| Formula | Space group | Functional | Hole mass (harmonic mean over directions) [m_e] |
|---|---|---|---|
| AgAsSc$_2$Se$_2$ | #119 | r2SCAN+SOC | 1.010 |